formula  symmetry  case  method  result
In4NAs3  Amm2  lattice fixed to that of In4NP3  HSE12+SOC  mean density of states in a window of roughly ±0.2 eV centred on EF 0.050 states/eV per atom
PtRh2  P-3m1  lattice fixed to that of PtPd2  HISS+SOC  mean density of states in a window of roughly ±0.2 eV centred on EF 0.989 states/eV per atom; average band velocity magnitude at EF 4.836 10⁵ m/s
La4O  Pm-3m  -  WC  mean density of states in a window of roughly ±0.2 eV centred on EF 1.118 states/eV per atom
Ca2RhGaN  P4/mmm  -  PBEsol  mean density of states in a window of roughly ±0.2 eV centred on EF 0.514 states/eV per atom; G_Hill 44.03 GPa; Hill-averaged Young's modulus 112.0 GPa; elastic modulus C11 136.2 GPa; elastic modulus C12 11.08 GPa; elastic modulus C13 54.52 GPa